## cubic Ba3MgTe4 (space group Pm-3m, cubic)
LDA (VWN) results
remark: doubtful: it includes the strain energy of another functional's geometry
mixing enthalpy with respect to Fm-3m BaTe and Fm-3m MgTe: 146.7 meV atom⁻¹